Calculated properties

1. K2Sb(CO3)(PO4) in P21/m: r2SCAN meta-GGA specific heat at constant volume at 298 K 0.585 kJ/(kg K)